Relaxed structures from a DFT study of an adlayer of NH on Al/Cu-terminated θ-CuAl2(101)

They can include metastable forms and reference structures, such as a clean host or a free molecule. Learned potentials proposed many of the starting structures, and made any amorphous part.

A slab (Al48Cu24H15N15), relaxed in rev-vdW-DF2 with the first 30 atoms held:
102
Lattice="12.0884 0 0 -3.0221 11.6434 0 0 0 22.5" pbc="T T F"
Al 3.979 2.763 6
Al 10.023 2.763 6
Al 0.957 6.644 6
Al 7.001 6.644 6
Al -2.065 10.525 6
Al 3.979 10.525 6
Cu 0 1.254 6.348
Cu 6.044 1.254 6.348
Cu 3.022 5.135 6.348
Cu 9.066 5.135 6.348
Cu 0 9.016 6.348
Cu 6.044 9.016 6.348
Al 0.957 3.626 6.696
Al 7.001 3.626 6.696
Al 3.979 7.507 6.696
Al 10.023 7.507 6.696
Al 0.957 11.388 6.696
Al 7.001 11.388 6.696
Al 2.065 1.235 7.896
Al 8.11 1.235 7.896
Al -0.957 5.116 7.896
Al 5.088 5.116 7.896
Al 2.065 8.997 7.896
Al 8.11 8.997 7.896
Cu 3.022 3.607 8.244
Cu 9.066 3.607 8.244
Cu 0 7.488 8.244
Cu 6.044 7.488 8.244
Cu 3.022 11.369 8.244
Cu 9.066 11.369 8.244
Al 5.06 2.083 8.564
Al 11.06 2.054 8.588
Al 2.042 5.964 8.592
Al 8.073 5.954 8.599
Al -0.971 9.842 8.557
Al 5.053 9.83 8.582
Al 0.903 3.533 9.67
Al 6.978 3.575 9.715
Al 10.008 7.433 9.698
Al 3.958 7.461 9.702
Al 0.93 11.328 9.703
Al 6.983 11.304 9.691
Cu 2.979 1.993 10.086
Cu 8.99 2.053 10.132
Cu -0.007 5.927 10.138
Cu 3.015 9.84 10.131
Cu 9.101 9.794 10.107
Cu 5.965 5.931 10.165
Al 4.185 4.195 10.445
Al 0.865 8.486 10.443
Al 0.978 0.546 10.499
Al 7.033 0.57 10.491
Al 10.041 4.363 10.48
Al 7.123 8.133 10.563
N 3.032 4.506 11.944
Al 2.107 6.128 11.93
Cu 9.288 0.459 11.959
Cu 3.045 0.619 12.012
Cu 0.091 4.561 12.02
Cu 2.979 8.419 11.982
Cu 9.128 8.363 12.028
Al 4.984 10.098 12.048
N 6.01 0.762 12.12
Cu 6.153 4.506 12.073
N 6.051 8.579 12.145
Al 11.273 2.061 12.218
N 9.1 4.605 12.163
N -0.044 8.528 12.176
Al 8.345 10.926 12.156
Al -0.825 6.814 12.315
Al 2.194 2.904 12.43
Al 8.352 2.89 12.489
Al 5.21 6.908 12.483
Al 2.143 10.774 12.534
Al 8.204 6.184 12.641
Al -1.013 10.101 12.593
Al 5.196 2.326 12.669
H 6.781 0.73 12.814
H 3.631 4.704 12.762
H 9.862 4.637 12.869
H 0.712 8.594 12.879
H 6.721 8.722 12.919
N 3.433 6.88 13.135
N 0.501 2.999 13.175
N 9.725 1.979 13.317
N 3.586 9.923 13.303
N 6.726 3.064 13.409
N 9.738 6.95 13.399
N 9.403 10.034 13.39
N 0.493 10.86 13.409
N 3.554 2.21 13.472
N 6.55 6.072 13.47
H 3.248 7.147 14.107
H 0.377 3.182 14.175
H 3.675 9.502 14.229
H 9.767 1.666 14.289
H 6.76 3.559 14.303
H 9.784 7.498 14.26
H 0.451 11.386 14.284
H 3.422 1.84 14.415
H 6.428 5.712 14.42
H 9.204 9.887 14.384

A slab (Al48Cu24H15N15), relaxed in rev-vdW-DF2 with the first 30 atoms held:
102
Lattice="12.0884 0 0 -3.0221 11.6434 0 0 0 22.5" pbc="T T F"
Al 3.979 2.763 6
Al 10.023 2.763 6
Al 0.957 6.644 6
Al 7.001 6.644 6
Al -2.065 10.525 6
Al 3.979 10.525 6
Cu 0 1.254 6.348
Cu 6.044 1.254 6.348
Cu 3.022 5.135 6.348
Cu 9.066 5.135 6.348
Cu 0 9.016 6.348
Cu 6.044 9.016 6.348
Al 0.957 3.626 6.696
Al 7.001 3.626 6.696
Al 3.979 7.507 6.696
Al 10.023 7.507 6.696
Al 0.957 11.388 6.696
Al 7.001 11.388 6.696
Al 2.065 1.235 7.896
Al 8.11 1.235 7.896
Al -0.957 5.116 7.896
Al 5.088 5.116 7.896
Al 2.065 8.997 7.896
Al 8.11 8.997 7.896
Cu 3.022 3.607 8.244
Cu 9.066 3.607 8.244
Cu 0 7.488 8.244
Cu 6.044 7.488 8.244
Cu 3.022 11.369 8.244
Cu 9.066 11.369 8.244
Al 5.056 2.067 8.584
Al 11.107 2.079 8.552
Al 2.029 5.942 8.559
Al 8.075 5.975 8.591
Al -0.996 9.832 8.607
Al 5.068 9.828 8.573
Al 0.903 3.543 9.695
Al 6.973 3.575 9.685
Al 3.936 7.421 9.716
Al 10.008 7.433 9.74
Al 0.974 11.308 9.714
Al 7.012 11.349 9.723
Cu 2.937 2.029 10.101
Cu 9.074 2.077 10.123
Cu 0.029 5.91 10.144
Cu 2.934 9.709 10.054
Cu 9.009 9.801 10.142
Cu 5.99 5.97 10.173
Al 7.324 0.325 10.255
Al 10.092 4.339 10.536
Al 3.852 4.546 10.454
Al 1.02 8.199 10.503
Al 1.015 0.448 10.575
Al 6.855 8.433 10.605
Al 5.143 2.116 11.529
Cu 3.318 0.557 11.995
Cu 9.283 0.621 12.01
Cu 0.025 4.38 11.995
Cu 5.927 4.457 12.002
Cu 9.108 8.243 11.981
N 8.992 4.72 12.118
Al 7.884 6.221 12.076
Cu 2.974 8.421 12.076
N 4.014 11.618 12.069
N -0.046 0.651 12.212
N 2.963 4.482 12.202
N 0.101 8.641 12.162
N 5.741 8.647 12.23
Al -0.879 7.006 12.262
Al -0.985 10.152 12.252
Al 2.205 2.744 12.376
Al 8.228 2.999 12.354
Al 1.943 6.052 12.513
Al 5.072 6.888 12.506
Al 2.243 10.907 12.461
Al 8.192 10.612 12.586
H 7.043 0.826 12.66
Al 11.174 2.245 12.658
N 6.418 2.705 12.839
H 0.714 0.678 12.92
H 3.707 4.598 12.913
H 9.64 4.826 12.916
H 6.517 8.607 12.921
H 0.766 8.645 12.95
Al 4.911 10.173 13.001
N 0.26 6.005 13.35
N 6.466 5.968 13.301
N 3.39 6.903 13.333
N -2.458 9.714 13.347
N 0.638 2.988 13.383
N 9.505 2.218 13.452
N 6.58 10.839 13.529
N 3.184 9.838 13.688
H 6.151 2.662 13.831
H 0.696 3.554 14.232
H 6.553 5.67 14.276
H 0.108 5.752 14.331
H 3.342 7.31 14.27
H -2.389 9.367 14.305
H 6.686 11.448 14.345
H 9.333 1.896 14.408
H 2.859 9.317 14.502

A slab (Al48Cu24H15N15), relaxed in rev-vdW-DF2 with the first 30 atoms held:
102
Lattice="12.0884 0 0 -3.0221 11.6434 0 0 0 22.5" pbc="T T F"
Al 3.979 2.763 6
Al 10.023 2.763 6
Al 0.957 6.644 6
Al 7.001 6.644 6
Al -2.065 10.525 6
Al 3.979 10.525 6
Cu 0 1.254 6.348
Cu 6.044 1.254 6.348
Cu 3.022 5.135 6.348
Cu 9.066 5.135 6.348
Cu 0 9.016 6.348
Cu 6.044 9.016 6.348
Al 0.957 3.626 6.696
Al 7.001 3.626 6.696
Al 3.979 7.507 6.696
Al 10.023 7.507 6.696
Al 0.957 11.388 6.696
Al 7.001 11.388 6.696
Al 2.065 1.235 7.896
Al 8.11 1.235 7.896
Al -0.957 5.116 7.896
Al 5.088 5.116 7.896
Al 2.065 8.997 7.896
Al 8.11 8.997 7.896
Cu 3.022 3.607 8.244
Cu 9.066 3.607 8.244
Cu 0 7.488 8.244
Cu 6.044 7.488 8.244
Cu 3.022 11.369 8.244
Cu 9.066 11.369 8.244
Al 5.033 2.069 8.594
Al 11.085 2.072 8.587
Al 2.029 5.932 8.558
Al 8.09 5.959 8.579
Al -0.983 9.845 8.592
Al 5.079 9.848 8.567
Al 6.976 3.542 9.716
Al 0.92 3.551 9.716
Al 3.936 7.408 9.656
Al 10.001 7.441 9.723
Al 0.914 11.345 9.704
Al 6.967 11.353 9.713
Cu 0.009 5.91 10.111
Cu 6.028 5.885 10.085
Cu 3.048 9.771 10.073
Cu 9.038 9.832 10.138
Cu 2.922 2.056 10.168
Cu 8.994 2.071 10.185
Al 1.012 8.289 10.444
Al 7.002 8.354 10.438
Al 7.091 0.436 10.458
Al 0.911 0.551 10.531
Al 3.974 4.292 10.559
Al 10.028 4.34 10.562
Cu 3.078 0.472 11.991
Cu -0.026 4.438 11.995
Cu 5.993 4.444 11.984
Cu 3.033 8.223 11.956
Cu 9.077 8.232 11.954
N 5.923 8.585 12.008
Cu 9.063 0.632 12.072
N 6.079 0.734 12.067
Al 1.863 6.177 12.141
Al 7.848 6.234 12.11
N 0.051 8.659 12.095
Al -1.15 10.073 12.103
N -0.128 0.677 12.179
N 2.967 4.656 12.239
N 8.993 4.755 12.197
Al 5.022 6.928 12.188
Al -0.922 7.029 12.228
Al 2.091 10.747 12.189
Al 5.1 2.236 12.528
Al 2.217 2.923 12.53
Al 8.218 3.06 12.535
Al 4.939 10.058 12.519
Al 8.104 10.638 12.516
Al 11.14 2.283 12.616
H 6.762 0.752 12.844
H 6.604 8.514 12.783
H 0.621 0.686 12.897
H 0.702 8.662 12.894
H 3.656 4.815 12.994
H 9.678 4.918 12.955
N 0.305 6.07 13.244
N 6.303 6.075 13.226
N 9.522 9.735 13.314
N 3.253 9.786 13.317
N 3.513 1.94 13.426
N 0.56 3.062 13.378
N 6.542 3.084 13.371
N 6.433 10.802 13.393
N 9.53 2.182 13.486
H 0.28 5.808 14.232
H 6.294 5.818 14.216
H 0.541 3.586 14.256
H 6.471 3.596 14.254
H 9.595 9.407 14.278
H 3.135 9.53 14.3
H 6.423 11.293 14.29
H 3.453 1.62 14.395
H 9.416 1.849 14.446

A slab (Al48Cu24H18N18), relaxed in rev-vdW-DF2 with the first 30 atoms held:
108
Lattice="12.0884 0 0 -3.0221 11.6434 0 0 0 22.5" pbc="T T F"
Al 3.979 2.763 6
Al 10.023 2.763 6
Al 0.957 6.644 6
Al 7.001 6.644 6
Al -2.065 10.525 6
Al 3.979 10.525 6
Cu 0 1.254 6.348
Cu 6.044 1.254 6.348
Cu 3.022 5.135 6.348
Cu 9.066 5.135 6.348
Cu 0 9.016 6.348
Cu 6.044 9.016 6.348
Al 0.957 3.626 6.696
Al 7.001 3.626 6.696
Al 3.979 7.507 6.696
Al 10.023 7.507 6.696
Al 0.957 11.388 6.696
Al 7.001 11.388 6.696
Al 2.065 1.235 7.896
Al 8.11 1.235 7.896
Al -0.957 5.116 7.896
Al 5.088 5.116 7.896
Al 2.065 8.997 7.896
Al 8.11 8.997 7.896
Cu 3.022 3.607 8.244
Cu 9.066 3.607 8.244
Cu 0 7.488 8.244
Cu 6.044 7.488 8.244
Cu 3.022 11.369 8.244
Cu 9.066 11.369 8.244
Al 5.035 2.066 8.595
Al 11.079 2.067 8.595
Al 2.013 5.948 8.595
Al 8.057 5.947 8.595
Al -1.009 9.829 8.595
Al 5.035 9.829 8.595
Al 0.938 3.551 9.696
Al 6.982 3.551 9.697
Al 3.96 7.432 9.696
Al 10.004 7.432 9.697
Al 0.938 11.313 9.697
Al 6.982 11.313 9.696
Cu 2.956 2.028 10.134
Cu 9.001 2.028 10.134
Cu -0.065 5.909 10.134
Cu 5.979 5.909 10.134
Cu 2.957 9.79 10.134
Cu 9.001 9.79 10.134
Al 1.087 0.399 10.463
Al 7.131 0.4 10.463
Al 4.11 4.28 10.463
Al 10.153 4.281 10.463
Al 1.087 8.163 10.463
Al 7.132 8.162 10.463
Cu 3.149 0.626 12.036
Cu 9.193 0.626 12.036
Cu 0.126 4.507 12.036
Cu 6.171 4.508 12.036
Cu 3.148 8.389 12.036
Cu 9.193 8.389 12.036
N 0.068 0.744 12.058
N 6.113 0.745 12.059
N 3.09 4.625 12.058
N 9.135 4.626 12.059
N 0.068 8.507 12.059
N 6.112 8.507 12.058
Al 5.231 2.307 12.519
Al 11.275 2.307 12.518
Al 2.275 2.979 12.459
Al 8.32 2.979 12.459
Al 2.208 6.188 12.517
Al 8.253 6.188 12.518
Al -0.747 6.86 12.459
Al 5.297 6.86 12.459
Al -0.813 10.069 12.52
Al 5.231 10.069 12.518
Al 2.276 10.741 12.459
Al 8.319 10.741 12.459
H 0.791 0.786 12.8
H 6.836 0.786 12.801
H 3.813 4.667 12.8
H 9.858 4.667 12.801
H 0.792 8.548 12.8
H 6.836 8.548 12.8
N 3.634 2.171 13.413
N 9.678 2.171 13.412
N 0.651 3.072 13.364
N 6.696 3.073 13.365
N 0.612 6.052 13.412
N 6.657 6.053 13.412
N 3.673 6.953 13.364
N 9.718 6.954 13.365
N -2.41 9.934 13.413
N 3.634 9.933 13.412
N 0.652 10.835 13.365
N 6.695 10.835 13.365
H 0.624 3.54 14.272
H 6.669 3.541 14.273
H 3.646 7.422 14.272
H 9.691 7.422 14.273
H 0.625 11.304 14.273
H 6.668 11.303 14.272
H 3.552 1.828 14.372
H 9.597 1.828 14.372
H 0.531 5.709 14.372
H 6.575 5.71 14.372
H 3.553 9.591 14.372
H 9.596 9.591 14.372

A slab (Al48Cu24H18N18), relaxed in rev-vdW-DF2 with the first 30 atoms held:
108
Lattice="12.0884 0 0 -3.0221 11.6434 0 0 0 22.5" pbc="T T F"
Al 3.979 2.763 6
Al 10.023 2.763 6
Al 0.957 6.644 6
Al 7.001 6.644 6
Al -2.065 10.525 6
Al 3.979 10.525 6
Cu 0 1.254 6.348
Cu 6.044 1.254 6.348
Cu 3.022 5.135 6.348
Cu 9.066 5.135 6.348
Cu 0 9.016 6.348
Cu 6.044 9.016 6.348
Al 0.957 3.626 6.696
Al 7.001 3.626 6.696
Al 3.979 7.507 6.696
Al 10.023 7.507 6.696
Al 0.957 11.388 6.696
Al 7.001 11.388 6.696
Al 2.065 1.235 7.896
Al 8.11 1.235 7.896
Al -0.957 5.116 7.896
Al 5.088 5.116 7.896
Al 2.065 8.997 7.896
Al 8.11 8.997 7.896
Cu 3.022 3.607 8.244
Cu 9.066 3.607 8.244
Cu 0 7.488 8.244
Cu 6.044 7.488 8.244
Cu 3.022 11.369 8.244
Cu 9.066 11.369 8.244
Al 5.064 2.079 8.567
Al 11.092 2.071 8.583
Al 8.046 5.943 8.592
Al 2.024 5.968 8.591
Al -1.025 9.828 8.6
Al 5.038 9.834 8.604
Al 6.971 3.538 9.712
Al 0.923 3.564 9.669
Al 9.997 7.444 9.699
Al 3.961 7.452 9.701
Al 0.931 11.328 9.704
Al 7.018 11.317 9.726
Cu 3.007 2.033 10.093
Cu 9.025 2.041 10.135
Cu 8.92 9.729 10.128
Cu 2.921 9.786 10.128
Cu 5.986 5.912 10.152
Cu -0.032 5.982 10.175
Al 1.123 0.429 10.339
Al 10.013 4.494 10.409
Al 7.146 0.386 10.51
Al 4.082 4.321 10.455
Al 7.061 8.164 10.515
Al 0.887 8.346 10.57
Al 11.103 2.309 11.928
Cu 9.332 0.543 11.97
Cu 3.262 0.633 11.996
Cu 0.039 4.523 12.031
Cu 6.114 4.488 12.05
N 2.994 4.649 12.004
N 9.036 4.63 12.049
Cu 3.067 8.428 12.043
N 6.091 0.731 12.091
Cu 9.155 8.364 12.09
N 6.057 8.519 12.116
N -0.151 8.664 12.201
N -2.105 11.619 12.167
Al 2.255 2.952 12.313
Al 8.285 2.947 12.434
Al 2.091 6.21 12.438
Al -0.794 6.898 12.505
Al 5.214 6.869 12.469
Al 2.232 10.738 12.535
Al 5.196 2.296 12.555
Al 8.149 6.17 12.552
Al 5.233 10.105 12.587
Al 8.409 10.631 12.685
H 0.977 0.806 12.784
H 6.816 0.767 12.831
H 3.677 4.678 12.782
H 9.781 4.665 12.77
H 6.788 8.522 12.85
H 0.632 8.662 12.886
N 0.521 2.778 12.952
Al -0.985 10.178 12.997
N 9.755 2.165 13.22
N 3.56 6.958 13.319
N 3.565 2.237 13.406
N 6.684 3.049 13.379
N 0.539 5.998 13.411
N 6.548 6.036 13.441
N 9.648 6.88 13.38
N 6.724 10.848 13.435
N 3.625 9.955 13.457
N 0.642 10.906 13.5
N 9.539 9.745 13.854
H 0.346 2.875 13.96
H 9.876 1.903 14.2
H 3.513 7.386 14.246
H 6.675 3.538 14.276
H 9.635 7.324 14.298
H 6.657 11.371 14.311
H 0.726 11.511 14.321
H 3.432 1.94 14.376
H 0.506 5.699 14.389
H 6.448 5.698 14.4
H 3.543 9.555 14.393
H 9.297 9.153 14.644

A slab (Al48Cu24H21N21), relaxed in rev-vdW-DF2 with the first 30 atoms held:
114
Lattice="12.0884 0 0 -3.0221 11.6434 0 0 0 22.5" pbc="T T F"
Al 3.979 2.763 6
Al 10.023 2.763 6
Al 0.957 6.644 6
Al 7.001 6.644 6
Al -2.065 10.525 6
Al 3.979 10.525 6
Cu 0 1.254 6.348
Cu 6.044 1.254 6.348
Cu 3.022 5.135 6.348
Cu 9.066 5.135 6.348
Cu 0 9.016 6.348
Cu 6.044 9.016 6.348
Al 0.957 3.626 6.696
Al 7.001 3.626 6.696
Al 3.979 7.507 6.696
Al 10.023 7.507 6.696
Al 0.957 11.388 6.696
Al 7.001 11.388 6.696
Al 2.065 1.235 7.896
Al 8.11 1.235 7.896
Al -0.957 5.116 7.896
Al 5.088 5.116 7.896
Al 2.065 8.997 7.896
Al 8.11 8.997 7.896
Cu 3.022 3.607 8.244
Cu 9.066 3.607 8.244
Cu 0 7.488 8.244
Cu 6.044 7.488 8.244
Cu 3.022 11.369 8.244
Cu 9.066 11.369 8.244
Al 4.911 1.971 8.495
Al 10.994 2.027 8.55
Al 2.088 5.952 8.473
Al 8.071 6.013 8.624
Al 5.079 9.902 8.575
Al -1.072 9.764 8.69
Al 0.971 3.43 9.456
Al 6.863 3.462 9.511
Al 3.978 7.452 9.612
Al 0.898 11.313 9.742
Al 7.002 11.405 9.816
Al 10.121 7.184 9.95
Cu 2.933 1.942 10.142
Cu 0.225 5.856 10.066
Cu 8.868 9.788 10.066
Cu 3.03 9.86 10.114
Cu 5.955 5.842 10.234
Cu 9.018 2.233 10.344
Al 6.757 0.723 10.421
Cu 10.843 3.907 10.388
Al 1.217 8.077 10.441
Al 6.768 8.458 10.436
Al 3.771 4.449 10.474
Al 8.453 4.832 11.139
N 4.341 2.811 11.446
Al -1.16 9.42 11.62
Al 0.082 0.018 11.713
Cu 8.857 0.334 11.836
N -1.97 7.726 11.835
Cu 3.275 8.157 11.843
Cu 5.992 4.086 11.855
N 2.468 4.627 11.927
H 3.669 3.315 12.047
H 9.117 7.956 11.955
Cu 2.491 0.516 12.085
N 0.599 8.983 12.06
Al 1.433 3.05 12.218
N 6.907 0.925 12.265
N -0.372 3.538 12.319
N 6.162 8.285 12.267
Al 1.859 10.365 12.328
Al 1.759 6.242 12.444
Al 10.34 2.349 12.676
Al 5.104 9.784 12.699
H -0.364 4.458 12.789
H 3.073 4.638 12.777
Al 5.341 6.509 12.762
N -1.785 10.673 12.772
H 6.496 0.234 12.908
N 9.051 5.399 12.865
H 0.493 8.319 12.854
H 6.972 8.406 12.904
Al 4.343 1.987 13.206
Al 7.371 2.464 13.167
N 3.489 6.73 13.229
N 3.357 9.689 13.233
N 4.222 0.143 13.278
N 11.441 0.933 13.255
H 9.154 4.451 13.335
Al -1.534 6.587 13.262
N 0.26 6.324 13.538
N 2.484 2.323 13.566
H 0.204 1.296 13.712
N 6.062 10.956 13.717
N 5.769 3.067 13.801
H -1.683 10.648 13.794
N 9.004 2.744 13.9
H 3.427 7.234 14.125
H 0.709 11.477 14.127
H 3.197 9.354 14.193
N 6.332 6.235 14.35
Al 8.096 6.204 14.256
Al 7.766 11.203 14.302
H 5.408 11.498 14.298
H 2.101 1.915 14.424
H 5.7 3.811 14.5
H 0.475 6.106 14.52
H 9.175 2.747 14.909
N 9.611 7.031 14.908
H 5.892 6.608 15.196
Cu 9.07 8.816 15.198
N 8.713 10.559 15.652
H 10.085 6.788 15.785
H 8.321 10.553 16.601

A slab (Al48Cu24H21N21), relaxed in rev-vdW-DF2 with the first 30 atoms held:
114
Lattice="12.0884 0 0 -3.0221 11.6434 0 0 0 22.5" pbc="T T F"
Al 3.979 2.763 6
Al 10.023 2.763 6
Al 0.957 6.644 6
Al 7.001 6.644 6
Al -2.065 10.525 6
Al 3.979 10.525 6
Cu 0 1.254 6.348
Cu 6.044 1.254 6.348
Cu 3.022 5.135 6.348
Cu 9.066 5.135 6.348
Cu 0 9.016 6.348
Cu 6.044 9.016 6.348
Al 0.957 3.626 6.696
Al 7.001 3.626 6.696
Al 3.979 7.507 6.696
Al 10.023 7.507 6.696
Al 0.957 11.388 6.696
Al 7.001 11.388 6.696
Al 2.065 1.235 7.896
Al 8.11 1.235 7.896
Al -0.957 5.116 7.896
Al 5.088 5.116 7.896
Al 2.065 8.997 7.896
Al 8.11 8.997 7.896
Cu 3.022 3.607 8.244
Cu 9.066 3.607 8.244
Cu 0 7.488 8.244
Cu 6.044 7.488 8.244
Cu 3.022 11.369 8.244
Cu 9.066 11.369 8.244
Al 11.109 2.035 8.532
Al 2.058 5.95 8.544
Al 5.039 2.131 8.612
Al 8.077 6.003 8.599
Al 5.078 9.817 8.561
Al -0.995 9.882 8.605
Al 0.973 3.473 9.718
Al 7.06 3.634 9.726
Al 10.06 7.482 9.713
Al 0.993 11.373 9.741
Al 3.906 7.387 9.86
Al 6.973 11.22 9.878
Cu 9.141 2.01 10.057
Cu 5.85 5.824 10.115
Cu 0.081 5.942 10.094
Cu 3.087 9.826 10.078
Cu 2.878 1.907 10.196
Cu 8.978 9.719 10.164
Al 6.955 0.604 10.322
Al 10.161 4.326 10.294
Al 0.962 8.351 10.319
Al 6.505 8.272 10.945
Al 3.964 4.15 11.011
Al 0.955 0.27 11.18
Cu 0.017 4.31 11.824
Cu 8.789 0.621 11.925
Al 7.735 5.454 11.895
N 9.563 5.033 11.959
Cu 2.756 8.431 11.96
N 0.392 8.877 12.039
N 6.409 1.133 12.059
Al 4.527 1.63 12.12
N 7.576 7.266 12.121
Al -1.507 9.227 12.063
Al 10.696 2.26 12.325
N 5.173 3.385 12.274
Al 1.836 6.161 12.293
Al -1.4 6.461 12.36
N 11.643 0.649 12.495
Al 7.087 2.886 12.519
N 2.731 4.526 12.484
Al 4.476 10.226 12.534
N -1.042 10.995 12.504
H 9.502 4.247 12.636
N 5.373 8.6 12.561
H 0.444 8.112 12.729
Al 0.885 10.642 12.669
H 6.318 0.371 12.751
H 6.862 7.092 12.861
N 8.95 2.38 13.004
N 0.205 5.995 13.129
H 4.982 3.876 13.159
H 3.402 4.821 13.221
H 6.195 8.884 13.16
N 2.732 10.139 13.155
H 0.16 0.943 13.286
N -1.925 7.908 13.332
Cu 8.358 8.645 13.32
N -0.185 3.175 13.44
Al 7.585 10.982 13.414
H -1.419 11.252 13.428
N 7.275 4.496 13.516
N 2.809 7.187 13.513
N 5.734 11.152 13.567
N 4.125 0.597 13.683
Al 1.635 3.495 13.69
Al 4.575 7.444 13.832
H 8.959 2.144 14.012
H 8.159 4.454 14.043
H -0.654 3.785 14.123
H 0.207 5.827 14.146
H 2.725 9.809 14.136
H 5.02 0.511 14.187
H -1.457 8.079 14.229
H 8.432 0.144 14.303
H 2.211 7.515 14.28
Cu 6.231 5.685 14.505
Cu 3.151 1.853 14.63
N 8.604 10.097 14.558
N 2.385 3.377 15.304
N 5.46 7.123 15.338
H 8.231 9.717 15.437
H 1.818 3.194 16.139
H 4.946 6.824 16.175

A slab (Al48Cu24H21N21), relaxed in rev-vdW-DF2 with the first 30 atoms held:
114
Lattice="12.0884 0 0 -3.0221 11.6434 0 0 0 22.5" pbc="T T F"
Al 3.979 2.763 6
Al 10.023 2.763 6
Al 0.957 6.644 6
Al 7.001 6.644 6
Al -2.065 10.525 6
Al 3.979 10.525 6
Cu 0 1.254 6.348
Cu 6.044 1.254 6.348
Cu 3.022 5.135 6.348
Cu 9.066 5.135 6.348
Cu 0 9.016 6.348
Cu 6.044 9.016 6.348
Al 0.957 3.626 6.696
Al 7.001 3.626 6.696
Al 3.979 7.507 6.696
Al 10.023 7.507 6.696
Al 0.957 11.388 6.696
Al 7.001 11.388 6.696
Al 2.065 1.235 7.896
Al 8.11 1.235 7.896
Al -0.957 5.116 7.896
Al 5.088 5.116 7.896
Al 2.065 8.997 7.896
Al 8.11 8.997 7.896
Cu 3.022 3.607 8.244
Cu 9.066 3.607 8.244
Cu 0 7.488 8.244
Cu 6.044 7.488 8.244
Cu 3.022 11.369 8.244
Cu 9.066 11.369 8.244
Al 11.114 2.128 8.444
Al 4.987 2.036 8.527
Al 8.05 5.952 8.533
Al 2.101 5.948 8.621
Al 4.993 9.788 8.641
Al -0.986 9.862 8.553
Al 7.036 3.544 9.634
Al 10.021 7.382 9.592
Al 0.902 11.329 9.709
Al 7.199 11.402 9.773
Al 1.059 3.479 9.877
Al 3.928 7.439 9.88
Cu 0.036 5.836 10
Cu 9.09 9.685 10.064
Cu 9.043 1.947 10.198
Cu 4.615 3.937 10.157
Cu 3.069 1.903 10.282
Al 0.92 8.355 10.258
Cu 2.862 9.895 10.309
Al 6.762 0.844 10.436
Al 7.091 8.381 10.405
Al 10.43 4.157 10.522
Cu 11.425 1.858 10.88
Cu 5.364 10.455 10.972
H 6.181 6.443 11.076
N 7.089 6.797 11.432
Al 7.773 5.074 11.674
N 4.049 7.184 11.807
H 1.176 5.332 11.881
Cu 2.773 3.504 11.996
N 0.12 8.399 11.981
Al 9.026 11.434 11.987
H 4.959 6.801 12.111
Al -1.732 8.871 12.072
N 6.139 1.354 12.157
N 9.631 4.836 12.157
Al 3.824 8.988 12.403
H 0.302 7.516 12.478
H 6.35 0.455 12.625
N -1.574 10.616 12.643
Al 4.301 1.454 12.737
H 9.516 3.969 12.716
N 1.724 5.109 12.741
Al 1.26 9.705 12.7
N 5.012 10.278 13.008
Al 10.239 1.62 13.186
Al 2.886 6.545 13.195
Cu 7.155 7.589 13.182
N 7.098 4.394 13.291
N 9.539 7.73 13.28
H 4.681 11.214 13.284
Al 10.25 6.102 13.371
Al 6.841 2.542 13.493
N 7.808 11.458 13.533
N 2.439 8.418 13.627
N 1.204 11.336 13.628
H -1.644 10.607 13.678
Al 6.658 10.02 13.762
Cu 5.646 5.411 13.873
N 8.544 1.912 13.954
H 7.846 4.547 13.989
Al 0.604 4.354 14.062
N -0.499 2.678 14.205
H 9.335 8.174 14.187
H 2.067 11.358 14.201
Al 3.653 3.765 14.303
H 8.446 11.424 14.347
N 5.038 2.466 14.391
N 3.888 5.654 14.515
N -0.651 5.562 14.603
H 2.565 8.663 14.617
N 7.112 8.612 14.771
Cu -0.216 11.629 14.844
H 10.977 3.109 14.926
H 8.703 1.916 14.974
Al 0.956 1.896 15.12
H 4.971 1.879 15.234
N 1.965 3.482 15.192
H -0.371 6.338 15.211
H 6.383 8.261 15.403
H 3.913 6.039 15.466
N 1.387 0.417 15.947
H 2.04 3.825 16.16
H -2.224 11.271 16.22
